Simulation summary

Task: estimate the r2SCAN result for Mn at the N position in cubic WN [Pm-3m, no. 221] (remark: not checked against measurements).
Answer: heat of solution of manganese (references: bulk Mn, N2) 1.78 eV

Q: What does B2GP-PLYP-D3(BJ)//ωB97X-D3(BJ) give for the gas-phase dissociative ionization e⁻ + MoCl(OMe) → MoCl⁺ + OCH3 + 2 e⁻ (remark: not checked against measurements)?
A: The thermochemical threshold Eth(0 K) is 11.70 eV.

Q: What does transition-state theory on r2SCAN+rVV10 give for the reaction O-H* + SiMe2(nBu)(NMe2) → O-SiMe2(nBu)* + HNMe2 (SiMe2(nBu)(NMe2) = butyl(dimethylamino)dimethylsilane) on a-SiO2 with a surface OH coverage of 4.1 per nm² (1.45 nm² cell, gas at 10 Pa) (remark: this method missed its lab check on sticking probabilities; one patch of a glass that a learned potential made; the slab has a lower form; with estimated vibrations)?
A: The log10 of the net turnover frequency in s⁻¹ at 150 °C, neglecting competing reactions is 2.4, the log10 of the net turnover frequency in s⁻¹ at 250 °C, neglecting competing reactions is 1.2, the log10 of the net turnover frequency in s⁻¹ at 350 °C, neglecting competing reactions is 0.4 and the log10 of the net turnover frequency in s⁻¹ at 450 °C, neglecting competing reactions is -0.1.

Task: estimate the HISS + transition-state theory with a kT/h prefactor result for regular Al-O bond near the a-Al2O3/a-In3GaZn2O8 interface (2.8 Å into the amorphous Al2O3 from interface 2, total charge 0, reaction: among the atoms of Al-O + HF, a step that breaks O-Al, Al-O, Al-O and O-H and forms Al-O, Al-O and O-H) (remark: one path at one site in one model; a more direct path may be much lower; more than one step, with one saddle converged; not checked against measurements).
Answer: lg(kf/s⁻¹), ZPE-corrected, at 125 °C 7.3, lg(kf/s⁻¹), ZPE-corrected, at 400 °C 9.8, log10 of the ZPE-corrected reverse rate constant in s⁻¹ at 125 °C -0.3 and log10 of the ZPE-corrected reverse rate constant in s⁻¹ at 400 °C 5.3

Q: What does DD-PBE0 on r2SCAN+rVV10 geometries give for SrTiO3 crystallized in a perovskite lattice ((111) film clamped to the lattice of CaRuO3, space group P-1) (remark: not checked against measurements)?
A: The calculated Eg is 3.39 eV.

Q: What does PBE0-D3(BJ)//ωB97X-D3(BJ) give for e + Ni(NH2) → Ni+ + NH2- + e (ion-pair production, gas phase) (remark: not checked against measurements; the double hybrid and the other functionals disagree)?
A: The thermochemical threshold Eth(0 K) is 9.93 eV.

Q: What does B3LYP-D4/C-PCM give for TS1 of aqueous Si-N scission by OH⁻ (silicon nitride modeled as the cluster Si(NH2)2F-NHSiH3) (2 further explicit waters, etchant at 1 mol/L, associative path; at this point: Si-O forms and H transfer)?
A: The Si–N distance to the leaving group is 1.717 Å, the imaginary-mode frequency νi (magnitude) is 77 cm⁻¹, the forming Si–O bond distance is 2.588 Å and the angle between the forming bond and the leaving-group bond is 81 deg.

Q: What does r2SCAN+rVV10 give for a surface Rh atom (bonded to H and 9 Rh, and to Si of the adsorbate; 0.1 Å above the adsorbate-free surface's top heavy atom; one of 4 alike) beside reacted Si2H6 (split into H2Si2 (on Rh) and 4 × H (on Rh)) on clean Rh(111) surface (coverage 1.01 per nm²) (remark: other products may be lower)?
A: The Rh–H bond length is 1.80 Å, the length of the shortest rhodium–rhodium bond is 2.67 Å, the longest Rh–Rh bond length is 2.78 Å and the surface–adsorbate Rh–Si bond length is 2.28 Å.

Task: estimate the optB86b-vdW on r2SCAN geometries result for vacancy-mediated Al diffusion in cubic Ta [Im-3m, no. 229] (on Ta's site, paired with a vacancy of Ta) (remark: the same calculation in r2SCAN missed its lab check on differences between solutes).
Answer: Ea for diffusion, equilibrium cv 3.66 eV and Q at fixed vacancy concentration 0.48 eV

Task: estimate the ωB97M-V without VV10//ωB97X-D3(BJ) result for gaseous Fe(CO)3(NH3) (name: amminetricarbonyliron).
Answer: electric dipole moment 6.76 D

Q: What does transition-state theory on rev-vdW-DF2//r2SCAN+rVV10 give for RuO4 adsorbed on a full inhibitor layer of pyridine (bound by pyridine → C5H4N* + ½ H2; 4.5 per nm²), less one molecule per cell, on bare (100) face of TiN (1.78 nm² cell) (remark: not checked against measurements; its electronic state is in doubt; with estimated vibrations)?
A: The Arrhenius activation energy of molecular desorption at 250 °C is 4.58 eV, the decadic logarithm of the molecular desorption rate constant in s⁻¹ at 150 °C is -36.8, the decadic logarithm of the molecular desorption rate constant in s⁻¹ at 250 °C is -26.3 and the decadic logarithm of the molecular desorption rate constant in s⁻¹ at 350 °C is -19.2.

Q: What does ωB97X-D3(BJ) give for gaseous B(NH2)2⁺ (singlet, cation of: diamidoboron)?
A: The net atomic charge of boron in the Hirshfeld scheme is 0.50 e and the Hirshfeld charge per amido ligand is 0.25 e.

Task: estimate the r2SCAN+rVV10 result for the band of the Ge-H stretch of GeH bonded to three Ge (2 modes per cell) at the reacting site after the step SiH4(g) → SiH3* + H* (at two bonded surface atoms (bare Ge and bare Ge)) on Ge(110) surface with all other sites capped by H (1.4 nm² cell) (remark: the product may have lower forms).
Answer: lower end of the band's harmonic frequency range 2039 cm⁻¹ and ν̃_harm of the band's highest-wavenumber component 2046 cm⁻¹

Q: What does r2SCAN with semicore states give for an O atom (bonded to 1 In and 3 Zn at 1.96 to 2.18 Å) in a-In–Ga–Zn–O with cation ratio In:Ga:Zn = 4:2:3 (defect-free, quenched sample 6) (remark: such values missed their lab check; a learned potential made the glass)?
A: The ¹⁷O quadrupolar coupling constant C_Q is 1.33 MHz.

Q: What does r2SCAN-D4//ωB97X-D3(BJ) give for the gas-phase dissociative electron attachment e⁻ + LuH2 → LuH + H⁻ (remark: not checked against measurements)?
A: The thermochemical threshold Eth(0 K) is 1.91 eV.

Task: estimate the r2SCAN result for dissolved Co in ZrN [Fm-3m] (rich limits set by the pure elements or spontaneous vacancies, ignoring other compounds) (remark: this method missed its lab check).
Answer: equilibrium activation energy Q for diffusion via Zr vacancies in the Zr-rich limit, measured from its lowest-energy site 6.48 eV, activation energy for N-vacancy-mediated diffusion at equilibrium under Zr-rich conditions, referenced to the most stable site 2.96 eV, activation energy for Zr-vacancy-mediated diffusion at equilibrium under N-rich conditions, referenced to the most stable site 3.03 eV and equilibrium activation energy Q for diffusion via N vacancies in the N-rich limit, measured from its lowest-energy site 8.38 eV